Q: What does r²SCAN give for CaMnF<sub>6</sub> (space group R-3) (-3% uniaxial strain along [0001])?
A: The volume is 14.0 Å³/atom.

Task: estimate the PBE0+SOC result for MgIn2SnAs4 (space group I-42m) (at 0.5 GPa).
Answer: volume 27.7 Å³/atom